formula & case & theory & remark & integrated IR absorption intensity per cell, polarised along the surface normal [km/mol] \\
\hline
a-SiO$_{2}$ surface at a coverage of 4.1 OH/nm² & band of the antisymmetric deformation of SiH3 bonded to O (2 modes per cell) at the reacting site after the step O-H* + SiH3(NiPr2) → O-SiH3* + HNiPr2, 1.5 nm² supercell & r²SCAN+rVV10 & not checked against measurements; one small patch, and a learned potential made the glass; the product may have lower forms & 42 \\